First-principles data

crystal & system & functional & remark & barrier to migrate 10 Å from its lowest site [eV] \\
\hline
Rh atom dissolved interstitially in amorphous Al3O3N & charge state q = +1, arithmetic mean over cells & r2SCAN+rVV10 on r2SCAN geometries & not checked against measurements; a learned potential made the glass & 2.70 \\
Na atom dissolved interstitially in amorphous GeS2 & charge state q = +1, arithmetic mean over cells & PBEsol on r2SCAN geometries & not checked against measurements; a learned potential made the glass; the guest binds to a flaw of the glass in some cells & 0.39 \\
an extra Co atom in amorphous Ge2As3Se5 & charge 0, mean over cells & DFT (r2SCAN) & not checked against measurements; a learned potential made the glass; the guest binds to a flaw of the glass in some cells; charge or spin leaves the guest in some cells; an electronic state is unsure; a lower path may be missing & 1.24 \\
Ni atom dissolved interstitially in amorphous Hf2Si2O5N2 & charge state q = +1, arithmetic mean over cells & PBEsol on r2SCAN geometries & not checked against measurements; a learned potential made the glass & 1.64 \\
Rh_i in a-SiCN:H ([H] = 21 at.%) & charge state q = +1, arithmetic mean over cells & PBEsol on r2SCAN geometries & not checked against measurements; the glass is a bond-switching model; the guest binds to a flaw of the glass in some cells; may be too low, as a lower state was found & 3.45 \\
Li atom dissolved interstitially in amorphous HfO2 & charge state q = +1, arithmetic mean over cells & PBEsol on r2SCAN geometries & not checked against measurements; a learned potential made the glass; a lower path may be missing & 1.83 \\
La atom dissolved interstitially in amorphous SrTiO3 & charge state q = +3, arithmetic mean over cells & DD-PBE0 on r2SCAN geometries & not checked against measurements; a learned potential made the glass; a lower path may be missing & 4.50 \\
Zn atom dissolved interstitially in amorphous Ga2O3 & charge state q = +2, arithmetic mean over cells & DD-PBE0 on r2SCAN geometries & not checked against measurements; a learned potential made the glass & 2.84 \\
Zn atom dissolved interstitially in amorphous Si2N2O & charge state q = 0, arithmetic mean over cells & HSE06 on r2SCAN geometries & not checked against measurements; a learned potential made the glass; the guest binds to a flaw of the glass in some cells; the glass settles at the lowest site, which raises the barrier & 3.02 \\
a-SiOₓ with x = 1.5 and one extra W atom & charge state q = 0, arithmetic mean over cells & DD-PBE0 on r2SCAN geometries & not checked against measurements; the glass is a bond-switching model; an electronic state is unsure & 3.89 \\
extra Co in BPSG doped at 3 B and 2 P per 14 Si & charge state q = 0, arithmetic mean over cells & HSE06 on r2SCAN geometries & not checked against measurements; the glass is a bond-switching model & 2.35 \\
an extra Ag atom in amorphous LaAlO3 & charge +1, mean over cells & HSE06 on r2SCAN geometries & not checked against measurements; a learned potential made the glass & 2.01 \\